DFT results

| formula | functional | remark | lowest hopping diffusion barrier [eV] |
|---|---|---|---|
| Mo on Ir(111)-supported pseudomorphic bilayer Pt (one adatom) | PBEsol | not checked against measurements; functionals disagree on its spin; the added element's arrangement is assumed | 0.209 |